Computed values

DFT (r2SCAN) gives SrCaPd<sub>2</sub>Sn<sub>4</sub>Si<sub>2</sub> (C2) a density ρ of 6.130 g/cc, a mean nearest-neighbour distance of 2.715 angstrom, an a of 6.717 angstrom, a unit cell dimension b of 10.77 angstrom, a lattice constant c of 6.590 angstrom and an interaxial angle β in the conventional cell of 97.92 °. SevenNet-0 (machine-learned potential) predicts that Ca<sub>2</sub>Au<sub>10</sub>AlGa (P-4m2) has a volume of 19.7 Å³/atom. DFT-PBEsol predicts that Rb2NaNF6 (Fm-3m) has a formation enthalpy of -1.61 eV atom⁻¹. SevenNet-0 (machine-learned potential) predicts that ScPtCo<sub>2</sub> (P4/mmm) (remark: doubtful: it relaxed to a cell whose proportions differ from the given one's by over 8%) has an elastic stiffness constant C<sub>44</sub> of 47.86 GPa and an isotropic Poisson ratio (VRH) of 0.399.